DFT results

ScInGaAlO₆ (R3, #146) was studied in MS0, where its energy of mixing from In2GaAlO6 and Sc2GaAlO6 in the R-3 structure equals 6.086 meV/atom.